gas-phase proton-transfer reaction RuOF4 + HCl → RuOClF3 + HF / r²SCAN-D4//ωB97X-D3(BJ) (remark: the same calculation in ωB97M-V missed its lab check on transition metals' reaction enthalpies) / enthalpy of reaction at 298 K: -32.4 kJ/mol
4H-CSi, Cr_i, in the lowest-energy configuration along its migration path / HSE06 (remark: the supercell may bias an open shell's anisotropy; a doubtful electronic state; not checked against measurements) / lowest eigenvalue of the elastic dipole tensor in charge state 0 (positive for lattice expansion): 2.7 eV / intermediate eigenvalue of the elastic dipole tensor in charge state 0 (positive for lattice expansion): 14.6 eV / elastic dipole tensor, max. principal value (q = 0, > 0 for expansion): 14.6 eV